Computed values

HSE06 gives Mg4TiN4 [P-1, #2] a calculated direct gap Eg^dir of 2.90 eV.